| compound | space group | theory | remark | result |
|---|---|---|---|---|
| WGe₂SiO₈ | #71 | PET-MAD-S 1.6 (machine-learned potential) | - | mean atomic volume 9.5 Å3/atom |
| lithium vanadium niobium oxide (Li₂VNbO₆) | #146 | PBE | without LO-TO splitting | highest-frequency Γ mode without LO–TO splitting 866 cm-1 |